Simulation summary

At the PBEsol level, the (11-20) surface of In2GaNSb2 (P3m1, trigonal) (thickness t = 8.2 Å) shows an electron affinity of 4.4 eV.
According to PBEsol, Cl substituting for F (4-fold site) in Tl5F3Br2 (C2/m) (1 in 9) has a lattice constant b of 4.294 Å, a lattice constant c of 10.22 Å, a mean distance from the doped site to its 4 nearest neighbours of 3.010 Å and a change in volume per atom of -0.264 %.
At the r2SCAN level, a Ta-on-vanadium substitution in ZrV4Mo (F-43m, cubic) (1 of 16 replaced) shows a density of states within about 0.4 eV of the Fermi level of 1.233 states/eV per atom.
At the r2SCAN+rVV10 level, TiCoGe2 (P4/nmm, tetragonal) shows a volume of 14 Å³/atom.
According to optB88-vdW, a neutral native Al interstitial in Ga5AlSb6 (Pm, monoclinic) (24-atom cell, μi = μi(pure element)) (remark: doubtful: it includes the strain energy of another functional's geometry) has a defect formation energy of 1.6 eV.
According to r2SCAN, a sheet of PbZnTe2 (P3m1) (1 layer) (remark: doubtful) has an electron affinity of 4.1 eV.
At the PBEsol level, a neutral vacancy on the Sr sublattice in SrPd4Ag (F-43m, cubic) (24-atom cell, μi = μi(pure element)) (remark: doubtful) shows a defect formation energy of 4.3 eV.
According to BEEF-vdW, the (010) surface of SrTeO4 (P2/c) (12.1 Å film) has an ionization energy of 5.9 eV.
According to SevenNet-0 (machine-learned potential), Sc3Al5Ir4Co2Ni2 (Pm, monoclinic) has a bulk modulus of 198 GPa.
According to N12, a neutral Sb-on-vanadium antisite defect in VSbO5 (C2/c, monoclinic) (supercell of 28 atoms) has a theoretical widest gap near the Fermi level of 2.007 eV and a theoretical gap between filled and empty levels of 2.007 eV.
At the PBEsol level, a Fe-on-Cu substitution in wurtzite-stannite Cu2ZnSiSe4 (1 of 8 replaced) shows a net spin moment of the cell of 3.074 μB and a largest spin moment on one atom of 2.590 μB.
According to HSEsol, a neutral vacancy on the O sublattice in LaY2InO (P4/mmm, tetragonal) (supercell of 30 atoms) has a density of states within about 0.4 eV of the Fermi level of 0.559 states/eV per atom.
According to PBEsol, a neutral Cu-on-Pd antisite defect (site 1 of 3) in Pd3CuO6 (R3, rhombohedral) (supercell of 40 atoms) has a density of states within about 0.4 eV of the Fermi level of 0.560 states/eV per atom.
At the r2SCAN+D3(BJ)-ATM level, a neutral vacancy on the Al sublattice in Ti6Al2O (Fm-3m, cubic) (36-atom cell, μi = μi(pure element)) shows a defect formation energy of 4.3 eV.
At the r2SCAN level, BaAu2SnS4 (C2221) shows a lattice constant a of 6.701 Å, a lattice constant b of 11.18 Å and a lattice constant c of 11.15 Å.
At the PBEsol level, the (11-20) surface of NiCu3 (P-6m2, hexagonal) (thickness t = 6.2 Å) shows a work function of 4.6 eV.
At the PBEsol level, a neutral native Al interstitial in In6AlSb7 (Imm2, orthorhombic) (28-atom cell, μi = μi(pure element)) (remark: doubtful) shows a defect formation energy of 1.8 eV.
At the HISS level, Nb8MoRh7 (Fmmm, orthorhombic) (closely spaced dopants) (remark: doubtful: it includes the strain energy of another functional's geometry) shows an interaction energy of the pair (negative for attraction) of -0.430 eV.
According to PET-OMat-S (machine-learned potential), the (001) surface of SrIr4In6 (I-42m, tetragonal) (thickness t = 5.0 Å) has a surface energy of 1.1 J/m2.
At the LDA level, an Ir-on-As substitution in luzonite Cu3AsS4 (1 of 4 replaced) (remark: doubtful: it includes the strain energy of another functional's geometry) shows a substitution energy of 0.3 eV.
According to PET-OMAD-S (machine-learned potential), LaAu2Ag2 (I4/mmm) has an elastic constant C11 of 83.94 GPa, an elastic constant C12 of 121.8 GPa, an elastic constant C13 of 66.47 GPa, an elastic constant C33 of 162.7 GPa and an elastic constant C44 of 25.23 GPa.
According to HISS, the (111) surface of Sc6In2N (Fm-3m, cubic) (thickness t = 20.6 Å) has a density of states within about 0.2 eV of the Fermi level of 0.736 states/eV per atom.
At the PBEsol level, the (110) surface of MnFe2Ni2 (P4/mmm) (6.9 Å film) (remark: doubtful) shows a theoretical band gap of 0.0 eV.
At the r2SCAN+D3(BJ) level, HfZrPt2S8 (P2/m, monoclinic) shows a volume of 21 Å³/atom.
According to PBEsol, Sc12Al4PO23 (P1, triclinic) has a largest spin moment on one atom of 0.409 μB.
According to PET-MAD-S 1.6 (machine-learned potential), W7Ag (Cmmm, orthorhombic) (remark: doubtful: the cell is unstable against strain in DFT) has a bulk modulus of 219 GPa.
At the HSE06 level, the (001) surface of CoPd2 (C2/m, monoclinic) (thickness t = 17.8 Å) (remark: doubtful: it includes the strain energy of another functional's geometry) shows a surface energy of 1.0 J/m2.
According to r2SCAN, a Ca-on-Pt substitution (4-fold site) in Pt2Si (P31m, trigonal) (1 of 18 replaced) has a density of states within about 0.4 eV of the Fermi level of 0.289 states/eV per atom.
According to r2SCAN, the (11-20) surface of CoRhF6 (R-3) (7.4 Å film) has an ionization energy of 7.7 eV.
At the SOGGA level, the (010) surface of HfRh6Al5 (Cmmm, orthorhombic) (thickness t = 18.9 Å) (remark: doubtful: it includes the strain energy of another functional's geometry) shows a surface energy of 2.1 J/m2.
According to LDA, the (010) surface of CaTi2N3 (Immm, orthorhombic) (thickness t = 6.2 Å) has a density of states within about 0.2 eV of the Fermi level of 0.318 states/eV per atom.
At the LDA level, a Zr-on-Hf substitution in AlB2-type HfB2 (1 of 8 replaced) shows a density of states within about 0.4 eV of the Fermi level of 0.100 states/eV per atom.